Calculated properties

compound, space group, theory, result
PuO5N, "Imm2, no. 44", r2SCAN+rVV10, convex hull distance ΔE_hull 0.0 meV per atom; atomization energy per atom 4.93 eV/atom; calculated density 5.72 g/cm^3; DFT+SOC formation energy -1.689 eV/atom
LaTe2, "P4/nmm, no. 129", r2SCAN+rVV10, avg. Bader charge (La) 1.71 e; avg. Bader charge (Te) -0.85 e
TcCuO4, "Cmcm, no. 63", r2SCAN with spin–orbit coupling, valence-band spin splitting Δ_v 0.00 meV; VB spin-splitting coefficient α 0.00 eV Å; spin-splitting energy ΔE (CB) 0.00 meV; spin-splitting parameter α of the conduction band 0.00 eV Å
ZrAu4, I4/m, r2SCAN meta-GGA, density of electronic states at ε_F 0.30 per eV per atom